DFT results

crystal	case	theory	remark	result
elementary step SiH2Cl2* → SiH2Cl* + Cl* on the Si termination of TaSi2(10-12) at 17.7 nm⁻² Ta precoverage	1.53 nm² cell	r2SCAN+rVV10//rev-vdW-DF2	the same calculation in rev-vdW-DF2 missed its lab check on clean surfaces' barriers; the surface itself rearranges; an adsorbed state may be short-lived; it may split as it lands; the layer has a lower arrangement that the search missed; further bonds break past the saddle	activation barrier from the adsorbed reactant 0.03 eV
IrCl(CO)3* ⟶ IrCl(CO)2* + CO* on Al/Ir-terminated IrAl(110) with an Cl areal density of 5.9 atoms per nm²	1.02 nm² cell	r2SCAN+rVV10//rev-vdW-DF2	the same calculation in rev-vdW-DF2 missed its lab check on clean surfaces' barriers; the layer rearranges into a higher form than its reference, and a lower one may exist; an adsorbed state may be short-lived; the surface itself rearranges; further bonds break past the saddle	activation barrier from the adsorbed reactant 0.44 eV
elementary step Ta(CH3)3(NH2)Cl2(ad) → Ta(CH3)3Cl2(ad) + NH2(ad) on ε-TaN(10-11) terminated by N atoms	-	r2SCAN+rVV10//rev-vdW-DF2	the same calculation in rev-vdW-DF2 missed its lab check; a bond is so stretched that an adsorbate may be little more than its pieces; a pose with a barely broken bond is lower; the barrier may be too low, as DFT didn't follow the whole path	activation barrier from the adsorbed reactant 0.12 eV
the reaction RuCp2* → Ru(Cp)* + (Cp)* on Ru(10-15) precovered with 8.9 O per nm²	1.69 nm² cell	rev-vdW-DF2	this method missed its lab check on clean surfaces' barriers; the layer rearranges into a higher form than its reference, and a lower one may exist; an adsorbate's ring lies on the surface, and has nearly left its metal; the layer has a lower arrangement that the search missed; the search may have missed a lower arrangement of the layer	activation barrier from the adsorbed reactant 0.47 eV
surface reaction SiFN(CH3)2* → N(CH3)2* + SiF* on tetragonal MoSi2(110) (Mo/Si termination)	-	RPBE//rev-vdW-DF2	-	activation barrier from the adsorbed reactant 0.91 eV
Si3H8_ad → SiH3SiH2_ad + SiH3_ad on I-precovered NbSi2(10-12) (Si-term., 5.2 I_ad/nm²)	1.53 nm² cell	r2SCAN+rVV10//rev-vdW-DF2	the same calculation in rev-vdW-DF2 missed its lab check on clean surfaces' barriers; an adsorbed state may be short-lived; DFT didn't follow the whole path	activation barrier from the adsorbed reactant 0.95 eV
dissociation of adsorbed SiHCl3 into adsorbed SiHCl2 and adsorbed Cl on the Si-terminated (011) surface of IrSi (b < a < c setting) precovered with 19.1 Ir per nm²	1.57 nm² cell	r2SCAN+rVV10//rev-vdW-DF2	the same calculation in rev-vdW-DF2 missed its lab check on clean surfaces' barriers; the surface itself rearranges; it may split as it lands; the saddle is mainly another motion than the bond's breaking	activation barrier from the adsorbed reactant 0.15 eV
Ni(CO)4* → Ni(CO)3* + CO* on the (111) face of NiSi, Ni/Si-terminated, with 6.9 CO nm⁻² preadsorbed	1.16 nm² cell	r2SCAN+rVV10//rev-vdW-DF2	the same calculation in rev-vdW-DF2 missed its lab check on clean surfaces' barriers; the surface itself rearranges; the layer rearranges into a higher form than its reference, and a lower one may exist	activation barrier from the adsorbed reactant 0.22 eV; energy of the transition state relative to the gas-phase reactant -0.30 eV
reaction MoO2(acac)2* → MoO2(CH3C(O)CC(CH3)O)(acac)* + H* on Mo(110) precovered with 4.6 O per nm²	1.75 nm² cell, acac: acetylacetonate	optB88-vdW//rev-vdW-DF2	the same calculation in rev-vdW-DF2 missed its lab check on clean surfaces' barriers	activation barrier from the adsorbed reactant 0.73 eV; energy of the transition state relative to the gas-phase reactant -4.74 eV; energy of the transition state less that on the clean surface, both relative to the gas 0.53 eV
breakdown of Hf(NH3)F4 already adsorbed on Hf/N-terminated HfN(100) into HfF4* and NH3*	-	RPBE//rev-vdW-DF2	-	activation barrier from the adsorbed reactant 0.85 eV
reaction AlH2(iPr-amd)* → AlH(iPr-amd)* + H* on Al/Cu-terminated θ-CuAl2(101)	iPr-amd: N,N'-diisopropylacetamidinate	RPBE//rev-vdW-DF2	the reactant is unbound in this method, so this means little	activation barrier from the adsorbed reactant 0.23 eV
transfer of one chlorine atom from Al(CH3)2Cl* to the surface, leaving Al(CH3)2*, on Al/Ni-terminated NiAl(110) with Ni preadsorbed at an areal density of 22.4 nm⁻²	0.94 nm² cell	r2SCAN+rVV10//rev-vdW-DF2	the same calculation in rev-vdW-DF2 missed its lab check on clean surfaces' barriers; the surface itself rearranges; may include the slab's own magnetism; the program warned about an electronic state; the layer rearranges into a higher form than its reference, and a lower one may exist	activation barrier from the adsorbed reactant 0.34 eV